Computed values

An O atom (bonded to 2 In and 2 Zn; 2.54 Å from the defect) at an O vacancy (charge +2; the missing O was bonded to 1 In, 1 Ga and 1 Zn; nearest metals In at 2.2 Å, Zn at 2.7 Å, Ga at 2.8 Å, Zn at 3.0 Å and Zn at 3.2 Å) in amorphous InGaZnO4 of low density (5.24 g/cm³) was studied in LAK on r²SCAN geometries (remark: such values missed their lab check; a learned potential made the glass), where its quadrupole coupling C_Q of ¹⁷O equals -2.51 MHz.